Q: What does DFT (r2SCAN) give for V_O–H complex near the a-ZrO₂/a-SiO₂ interface (distance from interface 1 into the amorphous ZrO₂: 1.2 Å) (remark: one site in one model; the defect moves or rebonds away from this site; a lower structure may be missing; the passivant doesn't stay bonded at the defect; includes a wider rearrangement of the stack; an unsure charge correction; its depth differs with its charge; not checked against measurements)?
A: The passivation reaction energy at the midgap Fermi level of amorphous ZrO₂, chemical potential set by H₂ molecules (negative if exothermic) is -0.90 eV.

Task: estimate the DFT (r2SCAN) result for O on N's site with added H near the interface of Si3N4 on the polar faces of GaN (N-face GaN(0001̄)/Si₃N₄, interface no. 2, 6.0 Å on the GaN side) (remark: one site in one model; not checked against measurements).
Answer: ΔE(passivation) with H₂ molecules as the source or sink of atoms, for εF at midgap in GaN (negative values exothermic) 0.70 eV

Q: What does DFT (r2SCAN) give for a Si dangling bond (backed by two Si and one O) with added H near the interface of Al-doped HfO2/SiO2 on Si(001) (0.6 Å beneath the top (001) surface of Si in contact with SiO₂, interface 1) (remark: one site in one model; a lower structure may be missing; the same calculation in HSE06 missed its lab check)?
A: The defect passivation energy with chemical potentials set by H₂ molecules (Fermi energy at Si midgap, negative if exothermic) is -1.31 eV.